[DFT (r2SCAN)] strontium palladium gallium germanide SrPd2GaGe (space group P4/nmm, #129): interband ε2 (3 eV) = 4.6, interband ε2 (5 eV) = 5.3
[DFT (r2SCAN)] Y-Pd-Ga compound YPdGa (space group Pnma, #62): volume = 19.6 Å³ per atom
[r²SCAN+rVV10] strontium protactinium magnesium phosphide Sr3Pa2MgP6 (space group C2/m, #12): field gradient Vzz (Pa) = 8.12 ×10²¹ V/m², field gradient's asymmetry (Pa) = 0.14, field gradient Vzz (Mg) = 0.174 ×10²¹ V/m², field gradient's asymmetry (Mg) = 0.18, quadrupole coupling size (Mg) = 0.839 MHz, highest NQR line (Mg) = 0.250 MHz
[DFT (r2SCAN)] Sc-Pd-Au-Zn compound Sc4Pd2AuZn (space group R-3m, #166): width of hyperbolic range = 0.00 eV, mean interband ε2 from 800 to 2500 nm = 20